Calculated properties

| formula | system | functional | remark | result |
|---|---|---|---|---|
| Pt(111)/w-Al0.67Sc0.33N(0001)/Pt(111) capacitor in short circuit | 8 cation planes thick, ordered alloy with zigzag chains of the rarer cation, fcc Pt strained to fit the film, abrupt single-domain model, with Ti in place of the metal of the electrode's first plane at its top interface, polarized toward the top interface, at the interface that the polarization points toward | r2SCAN+rVV10 | not checked against measurements; an electrode reconstructed | interfacial separation (outermost film cations to first electrode plane) 2.41 Å; first-layer buckling of the electrode 0.63 Å; Q_Bader/A of the electrode's nearer half 1.58 e/nm²; average Bader charge per N atom in the film's outermost N layer -2.24 e; height of the film's outermost N atom relative to its last cation plane -0.43 Å |
| tetragonal (P4mm) BaTiO3(001) sandwiched between short-circuited Pt(001) electrodes | 17 cation planes thick, ending in TiO2, fcc Pt strained to fit the film, abrupt single-domain model, with Al in place of all the outermost cations at its top interface, polarized toward the top interface, reached by spontaneous reversal from the opposite polarity, at the interface that the polarization points away from | r2SCAN+rVV10 | not checked against measurements | interfacial separation (outermost film cations to first electrode plane) 2.14 Å; first-layer buckling of the electrode 0.00 Å; Q_Bader/A of the electrode's nearer half 0.36 e/nm²; average Bader charge per O atom in the film's outermost O layer -1.14 e; height of the film's outermost O atom relative to its last cation plane 0.03 Å |